| Crystal | Case | Method | Ho effective coordination number | Mean bond distance of Ho to its bonded neighbours [Å] | Hf effective coordination number | Mean bond distance of Hf to its bonded neighbours [Å] | O effective coordination number | Mean bond distance of O to its bonded neighbours [Å] |
|---|---|---|---|---|---|---|---|---|
| HfO<sub>2</sub>:Ho (Pca2₁, 12.5% cation-site substitution, 3.12% of O sites vacant for charge balance) | relaxed lattice parameters and positions (zero stress), one Hf<sub>28</sub>Ho<sub>4</sub>O<sub>62</sub> SQS, no configurational averaging | r²SCAN+rVV10 | 6.8 | 2.286 | 6.5 | 2.124 | 3.4 | 2.137 |